Computed values

| crystal | case | theory | remark | log10 of the Eyring rate constant per bond (s⁻¹) at 80 °C and 1 M etchant |
|---|---|---|---|---|
| aqueous Si(OH)$_{2}$F-CH$_{2}$SiH$_{3}$ + OH⁻ reaction (Si-C bond broken, SiC or SiCO cluster model) | microsolvated by 3 extra waters, 1 mol/L etchant, associative route | r2SCAN-D4/SMD//B3LYP-D4 | this method missed its lab check; the change with temperature is unreliable | -4.1 |
| the aqueous cleavage of the Si-N bond of SiF3-NH2 (a cluster model of silicon nitride) by HF | 3 further explicit waters, etchant at 1 mol/L, associative path | r2SCAN-D4/SMD//B3LYP-D4 | this method missed its lab check; the change with temperature is unreliable; ωB97M-V's Si-N barriers are far below those from measured etch rates | 2.8 |